Calculated properties

Q: What does r2SCAN give for interstitial F at the metastable form of the coincidence interface of tetragonal MoSi2(110) with O-terminated α-quartz SiO2(0001) (preferred interstitial site, one solute in every 1.59 nm², 9:7 surface cells coincident, 19° twist, SiO2 lattice strained by 4.4% and 4%) (remark: not checked against measurements; an idealized interface, with no sites tried inside the SiO2; the partner has distorted; the clean interface may be only metastable; the host has moments that may be an artifact)?
A: The E_seg relative to a bulk MoSi2 interstitial site (negative = bound) is -7.00 eV.

Q: What does PBEsol on r2SCAN geometries give for an extra Mg atom in amorphous SiO2 of low density (charge 0, mean over cells' lowest sites) (remark: not checked against measurements; the glass is a bond-switching model)?
A: The dissolution energy relative to bulk Mg is 0.39 eV and the solution energy relative to a free magnesium atom is -1.33 eV.

Task: estimate the BEEF-vdW on rescaled rev-vdW-DF2 geometries result for O in place of one Al atom in the top plane of the Al/Ru-terminated RuAl(110) surface (O relaxes off the site) (remark: the same calculation in rev-vdW-DF2 missed its lab check on pure metals; metastable, as the impurity lies lower away from the site).
Answer: reaction energy for substituting O for Al, consuming H2O(g) and releasing H2(g) and Al(s) 2.53 eV and ΔE_seg (this site minus the equivalent site at 4.2 Å depth) -2.22 eV

Task: estimate the ωB97M-V on a saddle from the learned potential OrbMol-v2 result for the gas-phase protolysis Ir(C2H4)2Cp + HCl → Ir(C2H4)2Cl + CpH (remark: not checked against measurements; DFT didn't confirm this saddle).
Answer: singlet transition-state energy without ZPE relative to the free reactants 111.5 kJ mol⁻¹

Task: estimate the r2SCAN+rVV10//rev-vdW-DF2 result for the (213) surface plane of TiAl3 [I4/mmm] (outer planes as cut: Al/Al/Al/Ti at depths of 0.0/0.4/0.7/1.1 Å, axes: 3.8 × 3.8 × 8.6 Å) (remark: not checked against measurements).
Answer: electron work function 4.27 eV

Q: What does transition-state theory on r2SCAN+rVV10 give for H2 adsorbed on clean (110) facet of W (in-plane cell area 1.13 nm²) (remark: the adsorbed molecule has a nearly broken bond)?
A: The Arrhenius activation energy Ea,des for desorption of the intact molecule, T = 250 °C is 0.52 eV, the log10 A (s⁻¹), molecular desorption, 250 °C is 14.7, the log10 of the rate constant for non-dissociative desorption in s⁻¹ at 150 °C is 8.5, the log10 of the rate constant for non-dissociative desorption in s⁻¹ at 250 °C is 9.7, the log10 of the rate constant for non-dissociative desorption in s⁻¹ at 350 °C is 10.5 and the log10 of the rate constant for non-dissociative desorption in s⁻¹ at 450 °C is 11.1.

Task: estimate the HSE06//r2SCAN+rVV10 result for the removal of one surface atom as SiF(g) on silicon (100)-(2×1) whose dimers each hold one OH and one hydrogen, all OH on the same side of the row, after 2.5 OH per nm² are replaced by fluorine (1.18 nm² slab cell) (remark: not checked against measurements; an upper bound).
Answer: energy of removal at the most favourable site found, using surface ligands where any are needed 6.09 eV

Task: estimate the r2SCAN+rVV10//PBE0-D3(BJ) result for the gas-phase reaction BH2OCH(CH2N(CH3)2)(CH3) → CH3N(CH3)CH2CHCH2 + BH2OH (remark: the same calculation in ωB97M-V missed its lab check on main-group barriers).
Answer: enthalpy barrier at 298 K for one step 244.6 kJ mol⁻¹

Task: estimate the (RPA+rSE)@PBEsol//r2SCAN+rVV10 result for the reaction HCl(g) → HCl(surface, split or whole) on (10-10) face of β-Si3N4, initially adsorbate-free, following HCl uptake of 1.5 molecules/nm² (1.32 nm² slab cell) (remark: not checked against measurements; a rebuilt layer, which a real surface needn't reach).
Answer: average reaction energy from zero to this coverage -4.09 eV

Q: What does PBEsol ΔSCF on r2SCAN+rVV10 geometries give for a C atom (in C5HF6O2; bonded to O and 2 C; one of 2 alike) of reacted hexafluoroacetylacetone (enol) (split into C5HF6O2 (on Hf) and H (on O)) on amorphous HfO2 with 6.7 OH per nm² (coverage 0.84 per nm²) (remark: its lab check passed, but had no case like this; one small patch, and a learned potential made the glass; other products may be lower; less sure, as electrons probably drifted into a level that the hole pulls down)?
A: The carbon 1s ionisation energy referred to the adsorbate-free surface's vacuum level after calibration against a single measured line is 291.87 eV.

Q: What does r2SCAN-D4//ωB97X-D3(BJ) give for the gas-phase dissociative electron attachment e⁻ + Zr(vinyl)4 → Zr(vinyl)3⁻ (rearranged) + C2H3 (remark: not checked against measurements; a ground state's spin is unsure)?
A: The 0 K thermochemical limit for the reaction is 2.62 eV.

Task: estimate the PBEsol on rescaled r2SCAN geometries result for a self-supporting film (orientation (110), thickness 0.61 nm) of AlNi [Pm-3m] (3-atomic-layer slab, ordered H adsorption on the top side at a coverage of 8.6 × 10¹⁴ atoms/cm²).
Answer: Fermi-level DOS normalized per conductor atom 0.569 states/(eV atom)